DFT results

Formula; Symmetry; Case; Method; Result
Ni2Ge; P4/nmm; +1% biaxial strain in the (001) plane; DFT-r2SCAN; volume per atom 12.2 Å3/atom
trigonal Pb3HfMn2O9; P-3m1; -; DFT-HSE06; "calculated density 9.691 g/cm³; mean nearest-neighbour (NN) spacing 2.048 angstrom; lattice parameter a 5.524 angstrom; cell length c 6.835 angstrom; Pb-site bond length averaged over the 12 nearest neighbours 2.775 angstrom"
monoclinic Ir3CuAl4; P2/m; -; rSCAN; "optical reflectance for 589 nm light 51.48 %; index of refraction at 589 nm 2.852; optical extinction coefficient at a wavelength of 589 nm 2.945; index of refraction at 193 nm 2.001; optical extinction coefficient at a wavelength of 193 nm 1.840"
tetragonal HfPdAg; I4mm; -0.5% uniaxial strain parallel to [110]; vdW-DF2; volume per atom 19.3 Å3/atom